Calculations on an added C atom (bonded to 4 C at 1.63 to 1.69 Å; 5.8 Å into the 4H-SiC from the interface at the Si face (0001) of 4H-SiC) at C on Si's site (charge 0; 5.8 Å into the 4H-SiC from the interface at the Si face (0001) of 4H-SiC) in a stack of nitrided SiO₂ on the 4H-SiC{0001} faces with HSE06 (remark: one small model of the interface) yield a q_IAO(C) in the ground state of 0.09 e.